Computed values

NiAl (CsCl prototype), Σ5 (310)[001] symmetric tilt GB, Ni on Al site, energetically preferred site, antisite coverage of one per 0.78 nm² / r2SCAN / shortest Ni-Al distance from the antisite atom 2.34 Å / shortest Ni-Ni distance from the antisite atom 2.47 Å / Voronoi volume of the Ni antisite atom 12.5 Å³